DFT results

ordered Ta0.5Nb0.5P2 (space group #2) was studied in DFT-HSE06 (remark: doubtful: it includes the strain energy of another functional's geometry), where its mixing energy relative to NbP2 and TaP2 in the C2/m structure equals -0.238 meV/atom.